Calculations on MgZn4S3Te2 (Imm2, orthorhombic) with BLYP yield a computed lowest direct bandgap of 1.177 eV.

Calculations on BeZn4S4Te (R3m, rhombohedral) with r²SCAN (remark: without LO-TO splitting) yield a top zone-centre optical mode of 593 cm⁻¹.

With r²SCAN, we obtain for Sn2Ge3C (Cm, monoclinic) (remark: without LO-TO splitting) a top zone-centre optical mode of 610 cm⁻¹.

Calculations on ScTiFeRe3 (R3m, rhombohedral) with MACE-MPA-0 (machine-learned potential) yield a polycrystalline shear modulus in the Voigt-Reuss-Hill approximation of 84.95 GPa, an E_VRH of 227.3 GPa, a highest phonon frequency at q = 0 for the cell used in the calculation of 302.9 cm⁻¹, an E_mix (ref. ScTiFe4 and ScTiRe4, both F-43m) of 11.37 meV atom⁻¹, a polycrystalline Poisson's ratio ν (Hill average) of 0.338 and a polycrystalline longitudinal sound velocity of 5.357 km s⁻¹.